DFT results

* C49 Si2Ti in Cmcm, (100) in-plane biaxial strain of -2%: SevenNet-0 (machine-learned potential) (remark: without LO-TO splitting) highest Γ-point phonon frequency 355 cm-1
* cubic diamond (C), (110) in-plane biaxial strain of +3%: HSEsol calculated E_g^dir 6.099 eV; vs experiment: unstrained C (diamond, Fd-3m): smallest direct gap 7.3 eV
* WS2O in P6/mmm: LDA compression modulus 111 GPa
* YCuO3 in R-3c: LDA average DOS within approximately ±0.4 eV of the Fermi level 0.261 states/eV per atom
* BrCl5Cs2Ge2 in Cm: evGW0@r2SCAN calculated electronic band gap 4.66 eV
* MgZn3O4 in P-43m, -3% uniaxial strain along [001]: WC mean atomic volume 11.9 A^3/atom
* CaNiSn3 in I4mm: HSE06 calculated electronic band gap 0.00 eV
* NaORb in F-43m: SevenNet-0 (machine-learned potential) lowest optical-branch frequency at the BZ center (negative for an imaginary mode) 109.8 cm-1